DFT results

Calculations on Zr_Sc in InScN₂ (R3̄m, no. 166) (biaxially strained by +1.2% in the (0001) plane ({111} in cubic notation), 14.3% replaced by zirconium) with DFT-PBEsol yield a calculated largest eigenvalue gap in the neighborhood of the Fermi level of 1.851 eV and a calculated highest occupied to lowest unoccupied eigenvalue gap of 0.000 eV.
With DFT-PBE, we obtain for TiSrO₃ (P4/mmm, no. 123) ((001) biaxial strain, ε_∥ = +1%) a calculated largest eigenvalue gap in the neighborhood of the Fermi level of 1.788 eV and a calculated highest occupied to lowest unoccupied eigenvalue gap of 1.788 eV. In the lab, unstrained TiSrO3 (Pm-3m) shows a band gap of 3.2 eV (bulk).
Calculations on In2AlGaO6 (Cm) with mBJ yield a calculated largest eigenvalue gap in the neighborhood of the Fermi level of 4.175 eV and a calculated highest occupied to lowest unoccupied eigenvalue gap of 4.175 eV.
With hybrid DFT (HSE06), we obtain for HfGe₂SiO₈ (Pmmm, no. 47) a calculated largest eigenvalue gap in the neighborhood of the Fermi level of 3.254 eV and a calculated highest occupied to lowest unoccupied eigenvalue gap of 3.254 eV.